First-principles data

Within LDA, CaZrSiGeO7 (#1) (remark: doubtful: it includes the strain energy of another functional's geometry) is found to have a CaZrSi2O7–CaZrGe2O7 mixing energy (C2 endmembers as reference) of 1.196 meV atom⁻¹.